Simulation summary

| Compound | Space group | System | Method | Antisite pair formation energy (nearby sites) [eV] |
|---|---|---|---|---|
| CaAgP | P-62m, no. 189 | interchange of one Ag atom and one Ca atom, charge: 0 | r2SCAN meta-GGA | 1.96 |